YbRh6P4 in P-6
functional: DFT-r2SCAN
density of states at the Fermi level with spin-orbit coupling: 1.23 per eV per atom

Au4Ba3Ge4 in #71
functional: DFT-r2SCAN
density of states at the Fermi level with spin-orbit coupling: 0.50 per eV per atom

AuSb in #194
functional: DFT-r2SCAN
density of states at the Fermi level with spin-orbit coupling: 0.41 per eV per atom

Ba3Pt2Sn3 in #63
functional: DFT-r2SCAN
density of states at the Fermi level with spin-orbit coupling: 0.50 per eV per atom

FeIr2Ti in #123
functional: DFT-r2SCAN
density of states at the Fermi level with spin-orbit coupling: 0.67 per eV per atom
spin-orbit-corrected cohesive energy E_coh: 6.14 eV/atom

In2PdPtSr in #129
functional: DFT-r2SCAN
density of states at the Fermi level with spin-orbit coupling: 0.47 per eV per atom

BSb6Ti10 in #162
functional: DFT-r2SCAN
density of states at the Fermi level with spin-orbit coupling: 0.67 per eV per atom

NiPtZn6 in #69
functional: DFT-r2SCAN
density of states at the Fermi level with spin-orbit coupling: 0.31 per eV per atom
spin-orbit-corrected cohesive energy E_coh: 2.55 eV/atom

Bi7C12La21Mn8 in #225
functional: DFT-r2SCAN
density of states at the Fermi level with spin-orbit coupling: 0.35 per eV per atom

Al5Ir6Zr in #65
functional: DFT-r2SCAN
density of states at the Fermi level with spin-orbit coupling: 0.25 per eV per atom
spin-orbit-corrected cohesive energy E_coh: 6.12 eV/atom

AlAu5Sc4 in #123
functional: DFT-r2SCAN
density of states at the Fermi level with spin-orbit coupling: 0.55 per eV per atom

Au5MnSb in #123
functional: DFT-r2SCAN
density of states at the Fermi level with spin-orbit coupling: 0.42 per eV per atom

AuYZn3 in #63
functional: DFT-r2SCAN
density of states at the Fermi level with spin-orbit coupling: 0.43 per eV per atom

La8SSb3Te4 in #166
functional: r2SCAN+rVV10
density of states at the Fermi level with spin-orbit coupling: 0.47 per eV per atom

As2La3Pt4 in #12
functional: DFT-r2SCAN
density of states at the Fermi level with spin-orbit coupling: 0.36 per eV per atom

Co2Ga2Sn in #164
functional: DFT-r2SCAN
density of states at the Fermi level with spin-orbit coupling: 0.56 per eV per atom